Computed values

DFT (PBEsol) run on cubic molybdenum monocarbide (space group Fm-3m), at 10 GPa finished: average DOS within approximately ±0.2 eV of the Fermi level = 0.596 states/eV per atom, mean Fermi velocity ⟨vF⟩ = 6.221 10⁵ m/s, H − H(NiAs-type) = 132.2 meV atom⁻¹